DFT-r2SCAN predicts that BeZn3Te4 (P-4m2, no. 115) (+2.4% biaxial strain in the (100) plane, other dimensions held) has a static dielectric constant κ of 10.6.